Calculated properties

HSE predicts that Al3N2As (space group I-4m2) (on the lattice of Al3N2P) has a lowest zone-center optical phonon frequency (negative if imaginary) of 139.5 cm-1.